SevenNet-0 (machine-learned potential) gives trigonal Gd₂Pd₆In (P3̄m1) a VRH shear modulus G of 13.91 GPa, a Hill-averaged Young's modulus of 39.81 GPa, a second-order elastic constant C11 of 131.2 GPa, a second-order elastic constant C12 of 87.20 GPa, a second-order elastic constant C13 of 81.43 GPa and a second-order elastic constant C33 of 107.9 GPa.